Task: estimate the DD-PBE0 on HSE06 geometries result for a B–vacancy defect pair (B_Ga–V_Ga) in gallium(III) nitride (GaN) (charge 0, spin 3/2, about C1 symmetry, nucleus: Ga with 4 N at 1.92 to 1.99 Å, 3.62 Å from the atom with the most spin).
Answer: ⁶⁹Ga quadrupolar coupling constant CQ 15.4 MHz and spin density integrated over the atom's Voronoi cell -0.006 electrons